Simulation summary

Within DFT-PBEsol, a neutral oxygen vacancy (V_O) (next to 3 Al and 1 Cu) in copper gallium aluminum oxide (Cu2GaAlO4) in C2/m ((10-10)-oriented, in-plane biaxial strain of +2.4%, supercell size 32 atoms) is found to have a mean outward NN displacement Δr around the defect of -0.076 Å and a maximum atomic displacement in the host lattice of 0.347 Å. Within DFT-PBE, a neutral zinc vacancy (V_Zn) (site 3 of 3) in magnesium mercury zinc sulfide (MgHgZn3S5) in Cm (30 atoms per supercell) is found to have a mean outward NN displacement Δr around the defect of 0.031 Å and a maximum atomic displacement in the host lattice of 0.121 Å.